{"formula": "pristine Si(100) in the p(2×2) buckled-dimer reconstruction after an uptake of 5.1 HBr nm⁻²", "case": "recoil ejection of Br from the surface, 5.062 eV Br recoil perpendicular to and away from the surface, outermost site, 1 Br–Si surface bond, cell area 1.18 nm², 0 K, one run", "xc": "r2SCAN molecular dynamics", "restoring force on Br at 16.19 fs [eV/Å]": 2.37, "restoring force on Br at 33.79 fs [eV/Å]": 2.20, "restoring force on Br at 53.59 fs [eV/Å]": 1.92, "restoring force on Br at 79.99 fs [eV/Å]": 1.45, "restoring force on Br at 112.99 fs [eV/Å]": 0.42}